Formula & Space group & Case & Theory & Remark & Result \\
\hline
gas-phase addition of NH₃ to MoO₂I₂ to form MoO(NH₂)(OH)I₂ & - & - & ωB97M-V//ωB97X-D3(BJ) & not checked against measurements & activation enthalpy ΔH‡ at 298 K for the singlet pathway from isolated reactants 98.0 kJ mol⁻¹ \\
SiBr₃CH₃(ads) on the mixed Mo–Si termination of tetragonal MoSi₂(110) & - & - & rev-vdW-DF2 & - & shortest Si_ads–Si_surf distance 2.47 Å; d(Br_ads–Mo_surf), shortest 2.69 Å; intramolecular C–H bond length of the adsorbed species 1.10 Å; intramolecular C–Si bond length of the adsorbed species 1.89 Å; longest silicon-bromine bond length in the adsorbate 2.54 Å \\
neutral N atom interacting with a neutral Ca atom in vacuum & - & lowest-energy state found, with respect to the isolated atoms & scalar-relativistic CCSD(T) & not checked against measurements & pair potential V(r) at r = 1 Å 24.07 eV; pair potential V(r) at r = 1.1 Å 14.58 eV; pair potential V(r) at r = 1.2 Å 9.032 eV; pair potential V(r) at r = 1.3 Å 5.571 eV; pair potential V(r) at r = 1.4 Å 3.226 eV; pair potential V(r) at r = 1.5 Å 1.579 eV \\
beta-Si₃N₄ & - & As_N center, charge -3, spin 1/2, on the N site with 3 Si at a mean 1.74 Å, about C1 symmetry, nucleus: Si with 4 N at 1.71 to 1.75 Å, 3.44 Å from the atom with the most spin & PBEsol on HSE06 geometries & this charge is never the stable one & site spin magnetisation (Voronoi-cell integration) 0.008 electrons \\
MoO2Cl2 adsorbed on bare Mo(110) & - & coverage 0.89 per nm², intact & rev-vdW-DF2 & the same calculation in r2SCAN+rVV10 missed its lab check; partly dissociated, with a bond stretched by over 18%; at best metastable, as a reacted form is lower in r2SCAN+rVV10 & ΔE_ads (negative means binding) -4.55 eV \\
the gas-phase reaction GeMe3(acac) → GeMe3 + acac & - & acac: acetylacetonato & a collision-limit estimate on r2SCAN-D4//PBE0-D3(BJ) & not checked against measurements & upper-bound log10 k(p→∞) at 200 °C, with k in s⁻¹ -14.0; upper-bound log10 k(p→∞) at 300 °C, with k in s⁻¹ -8.0; upper-bound log10 k(p→∞) at 400 °C, with k in s⁻¹ -3.9 \\
Ru & No. 194 & pair of C atoms occupying interstitial sites, supercell of 96 sites, pair distance 3.51 Å, 1 shared host neighbour, each C with 6 neighbouring Ru & PBEsol on rescaled r2SCAN geometries & not checked against measurements; may not be converged with the cell's size & E_b (positive if bound) -0.085 eV \\
dissociative ionization of gas-phase COF₂ by electron impact to give CF₂⁺ + O + 2e⁻ & - & - & CCSD(T)//ωB97X-D3(BJ) & not checked against measurements & 0 K thermochemical threshold energy 18.10 eV \\
amorphous SiO₂ surface with an OH density of 4.1 nm⁻² & - & reaction O-H* + MoF6 → O-MoF5* + HF at a full inhibitor layer of (dimethylamino)trimethylsilane (bound by SiMe3(NMe2) + H* → SiC3H9* + C2H7N; 2.8 per nm²), in-plane cell area 1.45 nm², pressure of the gas 10 Pa & transition-state theory on optB88-vdW//r2SCAN+rVV10 & not checked against measurements; one patch of a glass that a learned potential made; the slab has a lower form; with estimated vibrations & log10 of the rate constant from the adsorbed state in s⁻¹ at 400 °C -2.1 \\
otherwise uncovered (112̄0) surface of GaN & - & reaction H2(g) + CH3* → H* + CH4(g) (exchange with a surface group; the molecule's H atom bonds to the surface group's C atom, and the rest of the molecule stays on the surface) at a surface Ga atom, next to an H-covered N atom, in-plane cell area 1.14 nm² & r2SCAN+rVV10 & - & Bader charge of the reacting Ga atom at the transition state 1.63 e; Bader charge of the reacting C atom at the transition state -0.48 e \\
gas-phase reaction GeCl2(NHMe2) → GeCl2 + HNMe2 & - & - & a collision-limit estimate on CCSD(T)//PBE0-D3(BJ) & not checked against measurements & upper-bound log10 k(p→∞) at 200 °C, with k in s⁻¹ 6.0; upper-bound log10 k(p→∞) at 300 °C, with k in s⁻¹ 8.2; upper-bound log10 k(p→∞) at 400 °C, with k in s⁻¹ 9.7 \\
amorphous InGaZnO_x (In/Ga/Zn molar ratio 3/1/2) & - & O atom (bonded to 1 In and 2 Ga; to 1 In and 3 Ga without the defect; 1.79 Å from the defect) at an O vacancy (charge +2; the missing O was bonded to 2 In and 1 Ga; nearest metals Ga at 2.4 Å, In at 2.6 Å, Ga at 3.2 Å, In at 3.3 Å and Zn at 3.4 Å) & DFT (r2SCAN) & such values missed their lab check; a learned potential made the glass & ¹⁷O NMR quadrupolar coupling parameter C_Q 4.14 MHz; quadrupolar asymmetry 0.84 \\
amorphous InGaZnO_x (In/Ga/Zn molar ratio 5/1/3) & - & O atom (bonded to 2 In and 2 Zn; 3.43 Å from the defect) at interstitial H (charge -1; as a hydroxyl; nearest metals Zn at 2.7 Å, In at 2.8 Å, In at 2.8 Å, In at 2.8 Å and Zn at 2.9 Å) & LAK on r2SCAN geometries & such values missed their lab check; a learned potential made the glass; it may ionize in a larger cell; metals trap two of the electrons, and in HSE06 such forms are almost never as stable as charge +1; includes a lasting rearrangement of the glass; the sign means little, as η is near 1 & ¹⁷O NMR quadrupolar coupling parameter C_Q -1.97 MHz \\
gaseous YF3 & - & name: yttrium trifluoride & ωB97M-V//ωB97X-D3(BJ) & - & fluorine 2p content of the orbital vacated by vertical electron removal 96 %; RMS radius of the vertically ionized orbital 2.1 Å \\
reaction CH₃C(O)CHC(CH₂)O* → CH₃C(CH)O* + CH₂CO* on Si-terminated MnP-type RhSi(011) (axes b < a < c) & - & - & harmonic transition-state theory on r2SCAN+rVV10//rev-vdW-DF2 & the same calculation in rev-vdW-DF2 missed its lab check on barriers & log₁₀ of the forward rate constant k_f (s⁻¹) at 200 °C -0.7; log₁₀ of the forward rate constant k_f (s⁻¹) at 300 °C 1.7; log₁₀ of the forward rate constant k_f (s⁻¹) at 400 °C 3.3; log10 of the reverse reaction rate per site in s⁻¹ at unit coverages and 300 °C 4.1 \\
LuSi & Cmcm & Lu vacancy & RPBE & the same calculation in r2SCAN missed its lab check on diffusion in compounds & defect formation energy (effective), E_f^eff, for the on-stoichiometry crystal at 300 °C 1.85 eV \\